With r²SCAN+rVV10, we obtain for one adsorbed Nb atom on the bare (100) surface of TiN (unreacted with the surface) (remark: this method missed its lab check) an E_b = E_slab + E_atom − E_slab+atom of 3.24 eV.
With transition-state theory on rev-vdW-DF2//r²SCAN+rVV10, we obtain for the reaction O-H* + Ru(EtCp)2 → O-Ru(EtCp)* + EtCpH (Ru(EtCp)2 = bis(ethylcyclopentadienyl)ruthenium) at a full inhibitor layer of trimethoxy(propyl)silane (bound by Si(nPr)(OMe)3 + H* → SiC5H13O2* + CH4O; 2.0 per nm²), less one molecule per cell, on a-WO3 surface (4.1 OH nm⁻²) representing the native oxide of tungsten (supercell area 1.46 nm², p_gas = 10 Pa) (remark: not checked against measurements; from a constrained structure, not a true saddle; one patch of a glass that a learned potential made; with estimated vibrations) an Arrhenius activation energy of the reaction from the adsorbed state at 250 °C of 1.15 eV, a common logarithm of the forward reaction rate coefficient (per second, from the adsorbed state) at 250 °C of 2.1 and a base-10 logarithm of the reactive sticking coefficient, 250 °C of -9.2.
Calculations on gas-phase MoCl(NH2) fragmentation yielding MoCl and NH2 with r²SCAN-D4//ωB97X-D3(BJ) (remark: not checked against measurements) yield a bond dissociation energy at 0 K of 3.29 eV.
Calculations on palladium incorporated on the silicon sublattice in beta-Si3N4 (net spin moment: 1 μB for charge +1, 2 μB for charge 0) with HSE06 + one-dimensional multiphonon theory (remark: the spin is unsure; such values missed their lab check badly, and real capture can be far faster) yield a σ_p(T = 300 K) for direct multiphonon capture of a hole at a defect of charge 0 of 5.9e-15 cm², a σ_p(T = 150 K) for direct multiphonon capture of a hole at a defect of charge 0 of 9.1e-15 cm², a σ_p(T = 450 K) for direct multiphonon capture of a hole at a defect of charge 0 of 4.4e-15 cm², a C_p (300 K, direct multiphonon capture, defect charge q = 0 before capture) of 6.8e-08 cm³/s and an activation energy of the hole capture cross section near 300 K for charge state 0 of -0.02 eV.
With RPBE//r²SCAN+rVV10, we obtain for the reaction La(PMe3)* + PMe3(g) → La(PMe3)2* at a top La atom (originally bonded to 8 Cl) on LaCl3(10-10) surface (1.96 nm² supercell) (remark: not checked against measurements; a state may be metastable) a reaction energy for uptake of the ligand of 1.03 eV.
Calculations on the lithium–silicon complex (Li_{Zn}–Si_{Ga}) in InGaZnO4 (indium gallium zinc oxide) (P2/m, no. 10) (row-ordered Ga/Zn, q = +1, S = 1/2, approximately C1 symmetry) with HSE06 yield a sum of Ga atomic spin populations of -0.01 electrons, a sum of In atomic spin populations of 0.00 electrons, a sum of Li atomic spin populations of -0.01 electrons, a sum of O atomic spin populations of 1.02 electrons, a sum of Si atomic spin populations of 0.00 electrons and a sum of Zn atomic spin populations of 0.00 electrons.
With TASK, we obtain for a •O≡Hf3 center near the interface of a-HfO2 with single-layer MoS2 (1.5 Å into the a-HfO2 from interface 2) (remark: one site in one model; a metastable level in HSE06; the same calculation in HSE06 missed its lab check) a (0/-1) charge transition level above the VBM of monolayer MoS2 of 0.12 eV.
With ωB97M-V//ωB97X-D3(BJ), we obtain for gaseous PdF4 (name: palladium tetrafluoride) a F 2p character of the added electron's orbital in the geometry-optimised anion of 51 %, a Pd 4d character of the added electron's orbital in the geometry-optimised anion of 48 % and an RMS orbital radius of the additional electron in the relaxed negative ion of 1.6 Å.
Calculations on V_O in amorphous In-Ga-Zn-O (In:Ga:Zn = 3:1:2 at. ratio) (168-atom model no. 7) with HSE06 (relaxed in HSE06) (remark: a learned potential made the glass; not checked against measurements) yield an activation energy for long-range migration out of the deepest trap site, charge +2 of 1.69 eV.
With harmonic transition-state theory on RPBE//rev-vdW-DF2, we obtain for bond scission in CNH2* to give NH2* and a carbon adatom on the Ru/Si-terminated (110) facet of RuSi in its CsCl-type phase (remark: the surface itself rearranges) a log10 k_f(200 °C) in s⁻¹ of -0.2, a log10 k_f(300 °C) in s⁻¹ of 2.2 and a log10 k_f(400 °C) in s⁻¹ of 3.9.
With HSE06 on r²SCAN+rVV10 geometries, we obtain for the P21/c monoclinic phase of ZrO2 with Bi dopants at 6.25% of cation sites and charge-neutralizing O vacancies at 1.56% of sites (fully relaxed, single Zr30Bi2O63 SQS) (remark: not checked against measurements) an energy relative to the polar orthorhombic Pca2_1 phase of -41.1 meV per formula unit.
Calculations on the reaction NH2* → NH* + H* on Pt(111) with harmonic transition-state theory on optB88-vdW//rev-vdW-DF2 (remark: the same calculation in rev-vdW-DF2 missed its lab check on barriers) yield a log10 k_f(200 °C) in s⁻¹ of 1.9, a log10 k_f(300 °C) in s⁻¹ of 3.9, a log10 k_f(400 °C) in s⁻¹ of 5.3 and a log10 of the reverse rate coefficient in s⁻¹ per surface site at 300 °C, for unit coverages of the reacting species of 2.3.
Calculations on the reaction Ir(NH2)(g) + e⁻ → Ir⁻(g) + NH2(g) with ωB97M-V//ωB97X-D3(BJ) (remark: not checked against measurements) yield a thermochemical threshold at 0 K of 1.71 eV.
Calculations on Pca2₁ HfO2 with 3.12% Sr on cation sites, compensated by vacancies on 1.56% of O sites ((111)-oriented film at 0% epitaxial strain, biaxial, one Hf31SrO63 special quasirandom structure, uniform switching in which polar layers become spacers and vice versa) with LDA (remark: not checked against measurements) yield an energy offset of the reversed-polarization state from the starting state, without dopant migration of 23.7 meV per formula unit and a half the switched polarization along c of 52.6 μC cm⁻².
With ωB97X-D3(BJ), we obtain for gaseous SiHCl2I (name: dichloroiodosilane) a H-Si-I bond angle of 110 degrees.
Calculations on the gas-phase dissociation RuCpH(CO)2 → RuH(CO)2 + Cp with ωB97M-V//ωB97X-D3(BJ) (remark: not checked against measurements) yield a bond dissociation energy at 0 K of 4.52 eV.
With transition-state theory on r²SCAN+rVV10, we obtain for the reaction O-H* + CoCp2 → O-Co(C5H5)* + CpH (CoCp2 = bis(cyclopentadienyl)cobalt) at a full inhibitor layer of acetic acid (bound by AcOH + OH* → C2H3O2* + H2O; 3.4 per nm²), less one molecule per cell, on amorphous SiO2 with 4.1 OH per nm² (1.45 nm² cell, gas at 10 Pa) (remark: not checked against measurements; its electronic state is in doubt; one patch of a glass that a learned potential made; the slab has a lower form; with estimated vibrations) a log10 of the site-normalized net reaction rate in s⁻¹ at 150 °C, with competing channels neglected of -12.8, a log10 of the site-normalized net reaction rate in s⁻¹ at 250 °C, with competing channels neglected of -10.5 and a log10 of the site-normalized net reaction rate in s⁻¹ at 350 °C, with competing channels neglected of -9.0.
With PBE0-D3(BJ)/SMD//B3LYP-D4 with no outer waters, we obtain for the aqueous conversion of [AsO2(H3SiO4)(OH)]⁻ (tetrahedral, singlet, ligand bound by 1 O, protonated at O ×3) to [As(H3SiO4)(OH)5]⁻ (octahedral, singlet, ligand bound by 1 O, protonated at O ×3) (balanced by liquid water; ligand, in any protonation state: silicate) (remark: not checked against measurements) a standard-state Gibbs free energy change (25 °C) of 42.9 kJ/mol.
Calculations on the surface reaction SiHI_ads → SiH_ads + I_ads on single-crystal Mo(321) with harmonic transition-state theory on rev-vdW-DF2 (remark: this method missed its lab check on barriers; the saddle is mainly another motion than the bond's breaking) yield a log10 k_f(200 °C) in s⁻¹ of 10.9, a log10 k_f(300 °C) in s⁻¹ of 11.1, a log10 k_f(400 °C) in s⁻¹ of 11.3 and a log10 of the reverse rate coefficient in s⁻¹ per surface site at 300 °C, for unit coverages of the reacting species of -6.7.
Calculations on dissociative electron ionisation of an isolated NbCl3 molecule giving neutral NbCl2, Cl⁺ and 2 outgoing electrons with B2GP-PLYP-D3(BJ)//ωB97X-D3(BJ) (remark: not checked against measurements) yield a thermochemical threshold at 0 K of 17.20 eV.
With scalar-relativistic MP2, we obtain for a pair of neutral In and I atoms in vacuum (vs. E_cm, classical scattering on the repulsive part of V(r), lowest state found) (remark: not checked against measurements) a momentum-transport cross section for collisions at 100 eV of 5.64 Å² and a momentum-transport cross section for collisions at 300 eV of 3.67 Å².
With HSE06 on r²SCAN geometries, we obtain for an O atom (neighbours Ga at 1.91 Å (which has 4 O), Zn at 2.00 Å (4 O), Zn at 2.08 Å (4 O), In at 2.31 Å (5 O); 2.37 Å from the defect) at interstitial H (charge 0; as H on metal; nearest metals Zn at 1.7 Å, Zn at 2.0 Å, In at 3.1 Å, Ga at 3.1 Å and Zn at 3.3 Å) in a-InGaZnO (In:Ga:Zn = 2:1:2) (remark: a learned potential made the glass; the structure isn't a minimum in HSE06; this form is never the stable one in HSE06) a s-projected atomic spin population (PAW sphere) of 0.007 electrons and a p contribution to the atom's net spin in its projector augmented-wave (PAW) sphere of 0.149 electrons.
Calculations on a regular Hf-O bond near the interface of amorphous HfO2 on amorphous Al2O3 (1.3 Å into the amorphous HfO2 from interface 1, total charge 0, reaction: Hf-O + H2 → Hf-H + H-O) with r2SCAN (remark: one path at one site in one model; the bonds that change differ from those named; only H's modes are counted; not checked against measurements) yield a ZPE correction to the forward barrier (H) of -0.079 eV, a ZPE correction to the forward barrier (D) of -0.056 eV, a ZPE(transition state) − ZPE(final state) for hydrogen of -0.123 eV, a ΔZPE of the reverse barrier with deuterium of -0.087 eV, a ΔZPE of reaction for H of 0.044 eV and a zero-point vibrational energy (ZPVE) correction to the energy of reaction, deuterium case of 0.031 eV.
With r²SCAN+rVV10//rev-vdW-DF2, we obtain for the surface reaction SiF2(CH3)2_ads → SiF2CH3_ads + CH3_ads over W(110) (remark: the same calculation in rev-vdW-DF2 missed its lab check; the saddle is mainly another motion than the bond's breaking) a transition-state energy relative to the adsorbed reactant of 0.51 eV and a transition-state energy referenced to the vapour-phase reactant of -0.08 eV.
Calculations on Hf0.5Zr0.5O2 in the tetragonal P42/nmc phase with 6.25% germanium and 6.25% titanium substitution on the cation sublattice (fully relaxed, single Hf14Zr14Ge2Ti2O64 SQS) with r²SCAN+rVV10 (remark: the cell is held, and may deform if free) yield an effective polar phonon frequency ω_eff of 200 1/cm.
Calculations on an O atom (bonded to 2 In and 1 Ga; 3.10 Å from the defect) at an O vacancy holding two H (charge 0; as two H on metals; the missing O was bonded to 1 In and 2 Ga; nearest metals Ga at 1.8 Å, In at 2.2 Å, Ga at 2.5 Å, Ga at 2.9 Å and Ga at 3.5 Å) in amorphous ternary oxide containing indium and gallium in a mole ratio of 3 to 1 with r2SCAN (remark: not checked against measurements; a learned potential made the glass; with the core hole its sign may differ) yield an initial-state ΔBE(O 1s) vs. the O mean in the defect-free film of -0.44 eV and an initial-state contribution to the O 1s binding energy shift, referenced to the same atom with no defect present of -0.17 eV.
Calculations on interstitial O in amorphous In-Zn oxide (In:Zn = 1:5) (at a site where it rests at charge 0 as a peroxide ion, with O bonded to Zn at 1.99 Å, Zn at 2.01 Å, Zn at 2.30 Å, and O bonded to Zn at 1.96 Å, Zn at 2.05 Å) with HSE06 (remark: a learned potential made the glass; not checked against measurements, and a related check on crystals missed; the RPA puts such levels lower in energy; one site in one model) yield a (2-/0) transition level below the conduction band of 0.36 eV.
With r²SCAN+rVV10, we obtain for the reaction SiH2Cl* + H* → SiH2* + HCl(g) (elimination from an adsorbed fragment; the group's Cl leaves with the other site's H, and its Si atom bonds to that site) at two neighbouring atoms of a step's edge (Si-SiH2Cl and Si-H) on otherwise H-covered 4H-SiC(000-1) with bilayer steps (2.62 nm² cell) a length of the newly formed Si-Si bond in the product of 2.41 Å.
With HSE06, we obtain for P42/nmc tetragonal HfO2, Pb on 6.25% of cation sites, compensating O vacancies on 3.12% of O sites (fully relaxed, single Hf30Pb2O62 SQS) (remark: not checked against measurements; the tetragonal cell is distorted, and is tetragonal only on average) a shortest axis of the pseudocubic unit cell of 5.111 Å, a b_pc (a_pc ≤ b_pc ≤ c_pc) of 5.125 Å and a maximum pseudocubic lattice parameter of 5.181 Å.
Calculations on rock salt Ga0.75Sc0.25N with B on 8.33% of the cation sites (stress-free, one quasi-random Ga32Sc12B4N48 cell) with LDA (remark: not checked against measurements) yield a unit-cell edge length a of 4.307 Å.
Calculations on the reaction C4H7O* + H2O → butanal + OH* at a full inhibitor layer of butanal (bound by butanal → C4H7O* + ½ H2; 3.8 per nm²) on pristine Ru(0001) (surface cell area 1.57 nm²) with r²SCAN+rVV10 yield a lower bound on the imaginary frequency of the transition state of 1247 1/cm and a zero-point energy correction to the transition-state energy relative to the separated reactants of -0.02 eV.
Calculations on the first transition state in the aqueous cleavage of the Ge-O bond of Ge(OH)3-OH by HCl (3 further explicit waters, etchant at 1 mol/L, its parts already together, associative path; at this point: Ge-Cl forms) with B3LYP-D4/C-PCM yield a Ge–O distance to the leaving group of 1.781 Å, a magnitude of the imaginary wavenumber of 72 1/cm, a Ge···Cl distance for the bond being formed of 2.773 Å and an angle between the forming bond and the leaving-group bond of 82 degrees.